{"compound": "Ru2GaAlGe", "space_group": "I4_1/amd", "method": "r2SCAN-L", "calculated band-gap energy [eV]": 0.00}
{"compound": "CaLu2Rh2GeSi2", "space_group": "Cmcm", "system": "interstitial H atom", "method": "r2SCAN", "binding energy E_b of one inserted H atom [eV]": 0.32, "lattice volume expansion due to a single hydrogen interstitial [Å³]": 0.3, "change in total magnetic moment of the cell on adding one H atom [μ_B]": 0.00}
{"compound": "(100) Rh3Ga4 surface", "space_group": "P4/mmm", "system": "another cut", "method": "r2SCAN+rVV10", "work function φ [eV]": 4.64}
{"compound": "TlCuMg17Cd5S24", "space_group": "P1", "method": "an optimally tuned hybrid (PBE-based)", "tuned short-range Fock exchange fraction α [%]": 24.0, "⟨r²⟩ − ⟨r⟩² of the Wannier function used for tuning [Å²]": 4.92}
{"compound": "Sc2WOs3", "space_group": "P-3m1", "method": "r2SCAN", "calculated band-gap energy [eV]": 0.00}
{"compound": "Li4MgSb2", "space_group": "R-3m", "method": "HSE06", "calculated direct band gap [eV]": 1.41, "mass density [g/cm^3]": 3.52, "energy above the convex hull of competing phases [meV atom⁻¹]": 39}
{"compound": "Fe6Sn2N", "space_group": "I4/mmm", "method": "r2SCAN", "volume per atom [Å³ per atom]": 12.8}
{"compound": "ScGeBi", "space_group": "Cmcm", "method": "r2SCAN", "volume per atom [Å³ per atom]": 24.6}
{"compound": "CaPd6Ag", "space_group": "P6_3/mmc", "method": "r2SCAN", "shear modulus of elasticity [GPa]": 33, "Young's modulus (Y) [GPa]": 90}
{"compound": "(311) C15 LaNi2 surface", "system": "no spin", "method": "r2SCAN", "work function φ [eV]": 2.49}
{"compound": "Tl3Ga5O12", "space_group": "Ia-3d", "method": "r2SCAN", "magnetic moment [μB/atom]": 0.00}
{"compound": "BaNd2Co2Si2", "space_group": "I4/mmm", "method": "r2SCAN+rVV10", "remark": "4f moments left out", "magnetic moment [μB/atom]": 0.00}
{"compound": "NbNi8InGa6", "space_group": "Pm-3m", "method": "r2SCAN+rVV10", "E_f [eV/atom]": -0.30}
{"compound": "(101) AlF3 surface", "space_group": "P4/nmm", "method": "r2SCAN", "ΔE_ads(CO) with the XC functional of this run [eV]": -0.70, "CO bond length after adsorption [Å]": 1.118}
{"compound": "Na2Nb2MoO6", "space_group": "C222_1", "method": "r2SCAN", "E_f [eV/atom]": -2.47}
{"compound": "Ir2B", "space_group": "P63/mmc", "method": "r2SCAN", "mass density [g/cm^3]": 18.48, "energy above the convex hull of competing phases [meV atom⁻¹]": 47, "cohesive energy of the solid [eV/atom]": 6.94, "density of states at the Fermi level [per eV per atom]": 0.61}